| crystal | theory | remark | common logarithm of the desorption rate coefficient k_des in s⁻¹ at 200 °C | common logarithm of the desorption rate coefficient k_des in s⁻¹ at 300 °C | common logarithm of the desorption rate coefficient k_des in s⁻¹ at 400 °C |
|---|---|---|---|---|---|
| NbH3Cp2 adsorbed on Si-terminated NbSi2(10-12) | detailed balance with unit sticking on optB88-vdW//rev-vdW-DF2 | the same calculation in rev-vdW-DF2 missed its lab check on binding energies | 1.7 | 4.4 | 6.3 |
| MoO2Br2 adsorbed on Si-terminated hexagonal MoSi2(10-11) | detailed balance with unit sticking on rev-vdW-DF2 | this method missed its lab check on binding energies | -17.1 | -11.0 | -6.7 |